Calculated properties

tetragonal Sr₃SbSe₄ (space group I4/mmm, #139)
functional: r2SCAN+rVV10
reflectivity for light of wavelength 450 nm: 15 %
reflectivity for light of wavelength 550 nm: 10 %
reflectivity for light of wavelength 633 nm: 62 %
reflectivity for light of wavelength 650 nm: 64 %